Computed values

With DFT-r2SCAN, we obtain for Ta dissolved interstitially in low-k organosilicate glass (SiCOH) with two CH3 groups for every three Si (in the +1 charge state, mean over the most stable site of each cell) (remark: this method missed its lab check; the glass is a bond-switching model) a first-neighbour distance of the Ta atom of 1.73 Å.